Simulation summary

Task: estimate the RPBE//r2SCAN+rVV10 result for the etch step SF6(g) → F and SF5, at the surface (SF6 breaking its S-F bond) on bare zinc-blende ZnS(110) (1.22 nm² cell) (remark: not checked against measurements).
Answer: adsorption energy before reaction (negative if bound) 0.22 eV and energy of reaction at the most stable site found, referenced to the separated reactants 1.50 eV

Task: estimate the rev-vdW-DF2 result for parallel CdI2-type PbCl2 bilayer, AbC BcA stacking (sites lettered from the bottom, anions in capitals) (sites labeled bottom to top, uppercase for anions and lowercase for cations) (remark: not checked against measurements).
Answer: VBM relative to the vacuum level above -7.478 eV and conduction band edge with respect to the vacuum level above the slab -4.476 eV

Q: What does ωB97X-D3(BJ) give for the reactant complex of the gas-phase ligand exchange Hf(N(CH3)2)4 + Al(CH3)2Cl → Hf(N(CH3)2)3Cl + Al(N(CH3)2)(CH3)2 (spin-zero state)?
A: The distance between the Al and N atoms that become bonded in the reaction is 1.94 angstrom and the MBO(Al–N) for the bond formed during the reaction is 0.56.

Q: What does HSE06 on r2SCAN geometries give for an O atom (bonded to 3 In and 1 Zn at 1.95 to 2.23 Å) in amorphous In-Ga-Zn oxide (In:Ga:Zn = 2:1:2) (defect-free, quenched sample 7) (remark: such values missed their lab check; a learned potential made the glass)?
A: The ¹⁷O C_Q is -2.08 MHz.

Task: estimate the RPBE//rev-vdW-DF2 result for the reaction CH2N* → CH2* + N* on Al/Cu-terminated θ-CuAl2(101).
Answer: activation energy from the adsorbed reactant 1.22 eV

Q: What does r2SCAN ΔSCF on r2SCAN+rVV10 geometries give for a C atom (in C9H16HfN2; bonded to H, 2 C and Hf; one of 5 alike) of the adsorbed product of the step O-Hf(C5H5)(NMe2)2* + H → O-Hf(C5H5)(NMe2)(NMeCH2)* + H2 (earlier: HfCp(NMe2)3 binds at O-H and loses NMe2 as HNMe2) on (101) surface of α-cristobalite SiO2 with a single-silanol density of 4.9 nm⁻² (surface coverage 0.61 nm⁻²) (remark: not checked against measurements; the product may have lower forms)?
A: The C 1s core-level shift (CLS) referenced to the C atom with H, 2 C and Hf neighbors in an isolated HfCp(NMe2)3 molecule is 0.22 eV.

Q: What does DFT (r2SCAN) give for interstitial Mn in Pd2Si in P-62m (remark: not checked against measurements)?
A: The E_sol(Mn) vs. bulk Mn is 0.19 eV.

Q: What does optB88-vdW on rev-vdW-DF2 geometries give for an ordered monolayer of the phosphonic acid C18H39O3P (R-PO(OH)2 → RPO3H* + H*, R = octadecyl, H* on a surface anion) on clean rutile GeO2 (110) surface (remark: not checked against measurements; sensitive to the slab's thickness; a small difference, which magnifies errors; at one density or more, not every molecule is bonded to the surface; at one density or more, protons moved, so the layer isn't quite the equation's product)?
A: The differential reaction energy per molecule from 3.74 to 4.20 molecules/nm² (negative = favorable) is -2.8 eV.

Task: estimate the optB88-vdW on rev-vdW-DF2 geometries result for an ordered monolayer of the sulfonic acid C6H6O3S (R-SO3H → RSO3* + ½ H2, R = phenyl) on (111) face of bare aluminum (molecular coverage 4.15 nm⁻², 2 per periodic cell) (remark: not checked against measurements; noisy by about 0.05 eV).
Answer: WF of the uncoated surface 4.21 eV

Task: estimate the r2SCAN ΔSCF on HSE06 geometries result for an O atom (bonded to 1 Si at 1.63 Å and 2 Zr at 2.17 to 2.33 Å; 4.8 Å from the defect's centre; 0.1 Å into the amorphous ZrO2 from the interface) at an O vacancy (charge +2; 2.8 Å into the amorphous ZrO2 from the interface) in a stack of all-amorphous ZrO2-on-SiO2 stack (remark: atoms' shifts narrowly missed their lab check; one small model of the interface; includes a wider rearrangement of the stack; atoms move off their sites).
Answer: EB − ⟨EB⟩ for O 1s (average taken inside the amorphous ZrO2 without the defect) 1.24 eV

Q: What does r2SCAN+rVV10 give for a V_S–2F complex near the a-HfO2/monolayer MoS2 interface (1.5 Å from interface 1 in monolayer MoS2) (remark: one site in one model; a nearby site is lower; a lower state of another sort isn't counted; a broken-symmetry spin state; not checked against measurements)?
A: The binding energy (positive if bound) relative to 2 separate atoms of interstitial F 0.3 Å into the monolayer MoS2 (Fermi level at the CBM of monolayer MoS2) is -0.92 eV.

Q: What does hybrid DFT (HSE06) give for interstitial copper neighboring gallium on the aluminum site (Cu_{i}–Ga_{Al}) in α-Al2O3 in R-3c (charge 0, spin 1/2, about C3 symmetry, nucleus: Al with 6 O at 1.84 to 1.99 Å, 3.35 Å from the atom with the most spin, mean of 3 alike) (remark: this charge is never the stable one)?
A: The spin density integrated over the atom's Voronoi cell is 0.001 electrons.

Q: What does HSE06 (relaxed in HSE06) give for a molecule of N2 occupying an interstice in an amorphous oxide of In and Ga in the atomic ratio 1:2 (mean over sites next to voids) (remark: a learned potential made the glass; not checked against measurements; a lower hop is often missed; one hop doesn't show how mobile it is)?
A: The lowest single-hop migration barrier of N2 in charge state 0 is 1.70 eV.

Q: What does LAK on r2SCAN geometries give for an In atom (bonded to 5 O; 2.84 Å from the defect) at interstitial H (charge +1; as a hydroxyl; nearest metals Zn at 2.3 Å, Zn at 2.5 Å, In at 2.8 Å, In at 2.8 Å and In at 3.0 Å) in amorphous In-Zn oxide (In:Zn = 1:3) (remark: such values missed their lab check, which had only other elements; a learned potential made the glass; includes a lasting rearrangement of the glass; the sign means little, as η is near 1)?
A: The ¹¹⁵In NQCC (C_Q) is -190 MHz.

Q: What does HSE06 on r2SCAN geometries give for In-site Mg at the 90° P-core Shockley partial in InP in F-43m (Burgers vector 1/6⟨112⟩, line along ⟨110⟩, glide plane (111), core structure: glide set, with the double-period reconstruction, one defect per 16.7 Å of line) (remark: the same calculation in r2SCAN missed its lab check in Si; includes the potential of a charged line, which depends on the cell)?
A: The binding energy to the dislocation in charge state -1 (positive = attractive) is 0.61 eV.

Q: What does HSE06 on r2SCAN+rVV10 geometries give for flat-constrained layered hexagonal Al0.67Sc0.33N with 2.08% As substitution on the anion sublattice (no applied stress, one SQS realization with cell contents Al32Sc16N47As) (remark: not checked against measurements)?
A: The ΔEv relative to wurtzite (anion alignment) is 1.05 eV and the CBO with respect to the wurtzite phase (anion-aligned, positive if higher than in wurtzite) is -0.37 eV.

Task: estimate the HSE06 on r2SCAN geometries result for an O atom (bonded to 1 In, 1 Ga and 2 Zn; 3.55 Å from the defect) at interstitial H (charge -1; as a hydroxyl; nearest metals Ga at 2.4 Å, Zn at 2.5 Å, In at 2.6 Å, Zn at 2.8 Å and Zn at 2.8 Å) in amorphous In-Ga-Zn oxide (In:Ga:Zn = 1:3:2) (remark: such values missed their lab check; a learned potential made the glass; metals trap two of the electrons, and in HSE06 such forms are almost never as stable as charge +1).
Answer: ¹⁷O C_Q -2.53 MHz

Task: estimate the HSE06 on r2SCAN geometries result for Ag_Ge at a Lomer edge dislocation in Ge in Fd-3m (Burgers vector 1/2⟨110⟩, line along ⟨110⟩, glide plane (001), core structure: 5/7 ring, one defect per 16.1 Å of line) (remark: the same calculation in r2SCAN missed its lab check in Si; may be much too strong, as the cell's other dislocations add to the shear; an electronic state is unsure; the crystal between the cell's cores is strongly sheared).
Answer: defect–dislocation binding energy (>0 attractive), Fermi level 12% up the band gap, core charge -1, bulk charge +1 1.11 eV and binding energy to the dislocation in charge state -1 (positive = attractive) 1.23 eV

Task: estimate the DD-PBE0 on HSE06 geometries result for interstitial oxygen neighboring tin on the hafnium site (O_{i}–Sn_{Hf}) in monoclinic HfO2 in P2_1/c (charge +1, spin 1/2, about C1 symmetry, nucleus: O with 1 Sn at 2.05 Å and 2 Hf at 2.07 to 2.15 Å, 3.3 Å from the atom with the most spin).
Answer: ¹⁷O isotropic hyperfine coupling constant -4.01 MHz, anisotropic ¹⁷O hyperfine coupling constant b (A∥ = a + 2b) -2.24 MHz, ¹⁷O quadrupole coupling constant -4.02 MHz and spin density integrated over the atom's Voronoi cell 0.012 electrons

Q: What does DD-r2SCAN give for In on Sn's site next to In on Sn's site in rutile SnO2 in P42/mnm (in its lowest form at each charge) (remark: the pair may not be bound; not checked against measurements)?
A: The (-1/-2) charge transition level above the VBM is 1.82 eV, the shift per unit pressure of the (-1/-2) defect level measured from the valence band edge, ET − EV is 1 meV/GPa and the pressure coefficient of EC − ε(-1/-2) is 53 meV/GPa.

Task: estimate the r2SCAN-D4/SMD//B3LYP-D4 result for the aqueous oxidation of the In-P bond of In(OH)2(H2O)-PH2 (a cluster model of InP) by H2O2 (4 further explicit waters, etchant at 1 mol/L, multistep oxidation) (remark: this method missed its lab check; includes the metal's uptake of water; the metal may hold too few waters).
Answer: Gibbs free energy of the reactant complex relative to the separated reactants at 25 °C -27.9 kJ mol⁻¹, Gibbs energy of TS1 with respect to the separated reactants at 25 °C, step with P-O bond formation, O-O bond scission and 2 H transfers 40.3 kJ mol⁻¹, free energy of the first intermediate with respect to the isolated reactants, after oxidant splitting with the bond intact and no new non-aqua group on the metal, 25 °C -347.4 kJ mol⁻¹, free energy of the second transition state (2 hydrogen transfers) with respect to the isolated reactants at 25 °C -323.7 kJ mol⁻¹, Gibbs energy of the second intermediate relative to the separated reactants, with the bond intact and no new group other than water on the metal after the oxidant has split, 25 °C -316.6 kJ mol⁻¹ and ΔG(separated reactants → In-P cleavage TS3) at 25 °C -303.0 kJ mol⁻¹

Task: estimate the r2SCAN+rVV10 result for the reaction SiH3* + H* → SiH4(g) (recombinative desorption) at two neighbouring top atoms (In-SiH3 and In-H) on otherwise H-covered InN(0001) (H on three top atoms in four, 1.30 nm² cell) (remark: its electronic state is in doubt).
Answer: q_Bader of the reacting H atom at the TS -0.57 e and q_Bader of the reacting Si atom at the TS 2.24 e

Q: What does r2SCAN+rVV10 give for a zero-bias (short-circuit) capacitor with Rh(110) contacts on both faces of a P42/nmc HfO2(100) layer (8 cation planes, clamped to the polar-phase lattice, pseudocubic indexing, fourfold axis in-plane along the polar phase's long axis, fcc rhodium electrodes lattice-matched to the film, ideally abrupt, monodomain) (remark: not checked against measurements)?
A: The Pz(mid-film structure) − Pz(cubic fluorite) at zero field is 7.2 μC/cm², the electric displacement D at the film center is 6.8 μC/cm² and the out-of-plane strain at the film center relative to bulk with the same in-plane lattice parameters is 0.5 %.

Q: What does r2SCAN on HSE06 geometries give for rhenium on the aluminum site (Re_{Al}) in w-AlN (charge +2, spin 1, about C3v symmetry, nucleus: N with 4 Al at 1.89 to 1.99 Å, 2.84 Å from the atom with the most spin)?
A: The e²Qq/h (¹⁴N) is 0.81 MHz and the spin density integrated over the atom's Voronoi cell is -0.004 electrons.